DFT results

Task: estimate the GGA-PBEsol result for MgLu₂GeO₆ (space group R3̄).
Answer: C13 44.37 GPa, C33 192.4 GPa, C44 60.27 GPa, ν (Hill average) 0.257, polycrystalline longitudinal sound velocity 5.212 km/s and polycrystalline transverse sound velocity 2.979 km/s

Task: estimate the HSE06 result for Ba2Mg2As2O (space group I4/mmm).
Answer: C13 17.20 GPa, C33 60.49 GPa, C44 23.26 GPa, ν (Hill average) 0.201, polycrystalline longitudinal sound velocity 4.217 km/s and polycrystalline transverse sound velocity 2.580 km/s

Q: What does GGA-PBEsol give for WFe₄ (space group I4/mmm)?
A: The C13 is 212.9 GPa, the C33 is 309.7 GPa, the C44 is 127.4 GPa, the largest local magnetic moment (spin contribution) is 2.481 μB, the ν (Hill average) is 0.338 and the polycrystalline longitudinal sound velocity is 5.582 km/s.

Task: estimate the GGA-PBEsol result for Mg₂SnSiAs₄ (space group I4̄).
Answer: C13 47.07 GPa, C33 68.49 GPa, C44 34.70 GPa, ν (Hill average) 0.312, polycrystalline longitudinal sound velocity 4.671 km/s and polycrystalline transverse sound velocity 2.440 km/s